[r2SCAN+rVV10] free-standing (0001)-cut membrane of corundum-structured Al2O3 (R-3c) comprising 7 cationic layers, 2×2 periodicity, unpassivated, In substituted for Al at 1 per 78 Å² cell in cation layer 2 from the surface, orientation indexed to a = 4.8 Å, b = 4.8 Å, c = 13.0 Å (remark: not checked against measurements): mean Δ bond vector, doped vs undoped, in cation layer 7 from the dopant-side face = 0.00 Å